Calculated properties

Task: estimate the HSE06 result for Ta$_6$NiAs$_2$ in #189.
Answer: D(E) averaged from about 0.2 eV below to about 0.2 eV above E$_F$ 0.588 states/eV per atom

Task: estimate the LDA result for Ti$_3$SSe$_5$ in #8.
Answer: cell volume per atom 19.6 A^3/atom

Task: estimate the GGA-PBEsol result for Ti$_5$Nb in #38 (uniaxial [001] strain of -1%).
Answer: D(E) averaged from about 0.2 eV below to about 0.2 eV above E$_F$ 1.388 states/eV per atom, strain energy 0.766 meV atom⁻¹ and tension-positive uniaxial stress -0.956 GPa

Q: What does GGA-PBEsol give for an isolated sheet of ReMoS$_4$?
A: The computed bandgap is 0.00 eV.